Simulation summary

At the r2SCAN, of the electrons alone, at long wavelengths level, SnScCuS3 [Cmc21] shows a refractive index of 3.170 and a birefringence of 0.086. At the r2SCAN, of the electrons alone, at long wavelengths level, CaZn2P2 [P-3m1] shows a refractive index of 3.107 and a birefringence of 0.066. According to r2SCAN, of the electrons alone, at long wavelengths, LaPtSb [F-43m] has a refractive index of 4.500 and a birefringence of 0.000. According to r2SCAN, of the electrons alone, at long wavelengths, Nd2Ti2O5S2 [I4/mmm] has a refractive index of 2.491 and a birefringence of 0.006. At the r2SCAN, of the electrons alone level, Mg2SnGeP4 [I-4] shows a refractive index of 2.877 and a birefringence of 0.108. At the r2SCAN, of the electrons alone level, IrSbTe [P213] shows a refractive index of 4.230 and a birefringence of 0.000. At the r2SCAN, of the electrons alone, at long wavelengths level, monoclinic dirubidium molybdate shows a refractive index of 1.613 and a birefringence of 0.015. At the r2SCAN, of the electrons alone, at long wavelengths level, SrCdSe4C4N4 [P-1] shows a refractive index of 1.865 and a birefringence of 0.390. According to r2SCAN, of the electrons alone, at long wavelengths, Cd5Cu3Cs4Sb15 [R3] has a refractive index of 3.879 and a birefringence of 0.056. According to r2SCAN, of the electrons alone, at long wavelengths, SnCuHoCl6 [R3] has a refractive index of 1.922 and a birefringence of 0.051. According to r2SCAN, of the electrons alone, at long wavelengths, tetragonal caesium azide has a refractive index of 1.595 and a birefringence of 0.171. At the r2SCAN, of the electrons alone level, sulvanite-type Cu3TaSe4 [P-43m] shows a refractive index of 2.565 and a birefringence of 0.000.